Simulation summary

Within HISS, orthorhombic HfMo3CN3 (Amm2) is found to have a density of states within about 0.2 eV of the Fermi level of 0.308 states/eV per atom.
Within AM05, trigonal Sc3Zn2Ga (P-3m1) is found to have a density of states within about 0.2 eV of the Fermi level of 0.792 states/eV per atom.
Within PBEsol, tetragonal PtPd2Al (P4/mmm) (on the lattice of PtPd2In) is found to have a density of states within about 0.2 eV of the Fermi level of 0.847 states/eV per atom and a mean Fermi velocity of 3.408 10⁵ m/s.
Within r2SCAN, hexagonal NbRuSi (P-6m2) (+1% biaxial strain in the (10-10) plane) is found to have a density of states within about 0.2 eV of the Fermi level of 0.508 states/eV per atom, a mean Fermi velocity of 5.492 10⁵ m/s, an energy relative to the unstrained cell of 3.486 meV/atom and a mean in-plane stress, positive in tension of 3.653 GPa.
Within HSE06, cubic TiCu2Ga (Fm-3m) (on the lattice of TiCu2Al) is found to have a density of states within about 0.2 eV of the Fermi level of 0.324 states/eV per atom and a mean Fermi velocity of 6.604 10⁵ m/s.
Within revTPSS, Pd3Cd (Pm-3m) is found to have a density of states within about 0.2 eV of the Fermi level of 0.937 states/eV per atom.
orthorhombic Zr2Ti3VO2 (Imm2) (-1.2% uniaxial strain along [010]) was studied in PBEsol, where its density of states within about 0.2 eV of the Fermi level equals 0.651 states/eV per atom, its energy relative to the unstrained cell equals 1.562 meV/atom and its uniaxial stress, positive in tension equals -2.928 GPa.
orthorhombic Hf2Ti2CN3 (Pmmm) was studied in r2SCAN, where its density of states within about 0.2 eV of the Fermi level equals 0.334 states/eV per atom, its shear modulus (Hill average) equals 190.5 GPa, its Young's modulus (Hill average) equals 465.3 GPa, its Poisson's ratio (Hill average) equals 0.221, its longitudinal speed of sound in a polycrystal equals 7.395 km/s and its transverse speed of sound in a polycrystal equals 4.425 km/s.
Ga3AlN3Sb (Cm) was studied in LDA, where its density of states within about 0.2 eV of the Fermi level equals 0.053 states/eV per atom.
Within LDA, TaRhRu2 (I-4m2) is found to have a density of states within about 0.2 eV of the Fermi level of 0.887 states/eV per atom and a mean Fermi velocity of 4.193 10⁵ m/s.
Within optB88-vdW, tetragonal Li2In (I4/mmm) (on the lattice of Mg2In) is found to have a density of states within about 0.2 eV of the Fermi level of 0.365 states/eV per atom.
Within PBEsol, orthorhombic ZrIn2 (Fddd) is found to have a density of states within about 0.2 eV of the Fermi level of 1.069 states/eV per atom, a Drude plasma energy (mean over directions) of 3.740 eV and a resistivity times mean free path, ρλ (mean over directions) of 13.35 10⁻¹⁶ Ω m².